Simulation summary

At the GGA-PBEsol level, Ga₃N₁₀Sc₆Y in Amm2 (remark: doubtful: the cell and its end members may not have kept one structure) shows a Sc₃Ga₂N₅–Sc₃Y₂N₅ mixing energy (I4/mmm endmembers as reference) of 46.93 meV per atom.